compound  space group  case  theory  remark  isotropic ²⁹Si hyperfine coupling a [MHz]  axial ²⁹Si hyperfine coupling b (A∥ = a + 2b) [MHz]
diamond cubic Si  Fd-3m  Ge on Si's site next to interstitial H, charge 0, spin 1/2, about C3v symmetry, nucleus: Si with 4 Si at 2.33 to 2.36 Å, 3.52 Å from the atom with the most spin, mean of 3 alike  DD-PBE0 on HSE06 geometries  this charge is never the stable one; probably depends on the cell's size; rough, as it's sensitive to the k-mesh; the isotropic part lacks core polarization  -8.28  0.44
Si2N2O  Cmc21  vacancy of O next to a vacancy of O, charge +1, spin 1/2, about Cs symmetry, nucleus: Si with 1 O at 1.63 Å and 3 N at 1.71 to 1.76 Å, 2.94 Å from the atom with the most spin, mean of 2 alike  DFT-HSE06  this charge is never the stable one; the isotropic part lacks core polarization  -4.75  -0.62
beta-N4Si3  -  native Si interstitial (Si_{i}), charge +3, spin 1/2, about Cs symmetry, nucleus: Si with 3 N at 1.74 to 1.93 Å and 1 Si at 2.46 Å, part of the defect and with the most spin  r2SCAN on HSE06 geometries  the isotropic part lacks core polarization  -1383  -48.8
HfSiO4  I41/amd  interstitial H, charge 0, spin 1/2, about C2 symmetry, nucleus: Si with 4 O at 1.63 to 1.64 Å, 1.91 Å from the atom with the most spin, mean of 2 alike  DD-PBE0 on HSE06 geometries  this charge is never the stable one; the isotropic part lacks core polarization  26.9  -1.56
alpha-quartz O2Si  -  O-Sn pair (O_{i}–Sn_{Si}), charge +1, spin 1/2, about C1 symmetry, nucleus: Si with 4 O at 1.60 to 1.62 Å, 3.5 Å from the atom with the most spin  r2SCAN on HSE06 geometries  the isotropic part lacks core polarization  0.95  -0.30
β-CSi  -  vacancy-O pair (V_{Si}–O_{C}), 3C polytype, charge 0, spin 1, about C3v symmetry, nucleus: Si with 4 C at 1.83 to 1.91 Å, 1.83 Å from the atom with the most spin, mean of 3 alike  r2SCAN on HSE06 geometries  the isotropic part lacks core polarization  12.5  0.10